Computed values

formula	space group	system	theory	result
barium lanthanum tin germanide (BaLaSn2Ge2)	P-3m1, trigonal	-	r2SCAN meta-GGA	volume 29.8 Å³ per atom
francium zinc fluoride (Fr2ZnF5)	P4/mmm, tetragonal	-1% uniaxial strain along [110]	HSE06 hybrid DFT	volume 23.1 Å³ per atom
Cu2Al2S3O	Pm, monoclinic	-	LDA+U	mean electron mass 0.30 electron masses
ordered In0.4Sc0.6N	R3m, rhombohedral	-	SCAN0	computed smallest direct gap 3.379 eV
Ti2SSeTe2	Pm	-	r2SCAN+D3(BJ)	density of states within about 0.2 eV of the Fermi level 0.320 states/eV per atom
Cr4AlInB4	C2/m	-	SevenNet-l3i5 (machine-learned potential)	shear modulus (Hill average) 86.45 GPa; Young's modulus (Hill average) 225.2 GPa; highest zone-centre vibration of the computed cell 966.3 cm⁻¹; energy of mixing from Cr2AlB2 and Cr2InB2 in the Cmmm structure 34.41 meV/atom; Poisson's ratio (Hill average) 0.302; longitudinal speed of sound in a polycrystal 6.957 km/s
intermetallic Ni2PdIn	P4/mmm, tetragonal	-	DFT (PBEsol)	lowest optical phonon at the zone centre (negative if imaginary) 119.6 cm⁻¹
PbPO2Br	I4mm, tetragonal	-	TASK	hole mass (harmonic mean over directions) 0.820 m_e
intermetallic Hf2Au3Zn	P4mm, tetragonal	-	MACE-MPA-0 (machine-learned potential)	lowest optical phonon at the zone centre (negative if imaginary) 51.27 cm⁻¹
ordered Zr0.5Ti0.5Te2	P2/m, monoclinic	-	vdW-DF3-opt1	volume 27.7 Å³ per atom
SnPb3SSe3	R3m, rhombohedral	-	PET-OMat-S (machine-learned potential)	lowest optical phonon at the zone centre (negative if imaginary) 15.31 cm⁻¹
TaMo5	Cmmm	at 10 GPa	EAM (force field)	volume 15.4 Å³ per atom